DFT results

We ran scalar-relativistic MP2 on a pair of neutral Si and Mo atoms in vacuum (lowest state found, referenced to the free atoms) (remark: not checked against measurements) and found that its interaction energy at a separation of 0.6 Å is 636.7 eV, its interaction energy at a separation of 0.7 Å is 390.9 eV, its interaction energy at a separation of 0.8 Å is 251.1 eV, its interaction energy at a separation of 0.9 Å is 162.5 eV, its interaction energy at a separation of 1 Å is 103.9 eV and its interaction energy at a separation of 1.1 Å is 66.16 eV. We ran scalar-relativistic PBE0 on a pair of neutral Si and Tc atoms in vacuum (lowest state found, referenced to the free atoms) (remark: not checked against measurements) and found that its interaction energy at a separation of 0.2 Å is 10926.3 eV, its interaction energy at a separation of 0.25 Å is 6691.0 eV, its interaction energy at a separation of 0.3 Å is 4377.4 eV, its interaction energy at a separation of 0.35 Å is 3034.8 eV, its interaction energy at a separation of 0.4 Å is 2182.3 eV and its interaction energy at a separation of 0.45 Å is 1567.5 eV. When a pair of neutral Zn and Te atoms in vacuum (lowest state found, referenced to the free atoms) is calculated with scalar-relativistic r2SCAN (remark: not checked against measurements), the interaction energy at a separation of 1.3 Å is 41.03 eV, the interaction energy at a separation of 1.4 Å is 26.13 eV, the interaction energy at a separation of 1.5 Å is 16.45 eV, the interaction energy at a separation of 1.6 Å is 10.07 eV, the interaction energy at a separation of 1.8 Å is 3.079 eV and the interaction energy at a separation of 2 Å is 0.170 eV. We ran scalar-relativistic PBE0 on a pair of neutral Na and V atoms in vacuum (lowest state found, referenced to the free atoms) (remark: not checked against measurements) and found that its interaction energy at a separation of 0.45 Å is 764.4 eV, its interaction energy at a separation of 0.5 Å is 552.6 eV, its interaction energy at a separation of 0.6 Å is 309.8 eV, its interaction energy at a separation of 0.7 Å is 190.4 eV, its interaction energy at a separation of 0.8 Å is 126.0 eV and its interaction energy at a separation of 0.9 Å is 86.24 eV.